Simulation summary

formula; space group; case; method; result
C4GeSi4Sn; #156; +2% biaxial strain in the (10-10) plane, other dimensions held; GFN1-xTB (tight binding); "near-Fermi-level density of states (DOS, window half-width ≈ 0.2 eV) 0.195 states/eV per atom; E_strained − E_unstrained 12.72 meV atom⁻¹; average in-plane normal stress (+ tensile, − compressive) 6.689 GPa"
CN3Ti4; #65; +2% biaxial strain in the (001) plane, other dimensions held; LDA (VWN); near-Fermi-level density of states (DOS, window half-width ≈ 0.2 eV) 0.382 states/eV per atom
N2NbZr; #123; +1.5% uniaxial strain along [100]; r2SCAN meta-GGA; near-Fermi-level density of states (DOS, window half-width ≈ 0.2 eV) 0.455 states/eV per atom
SiAl7; P4/mmm; -; DFT (PBEsol); near-Fermi-level density of states (DOS, window half-width ≈ 0.2 eV) 0.396 states/eV per atom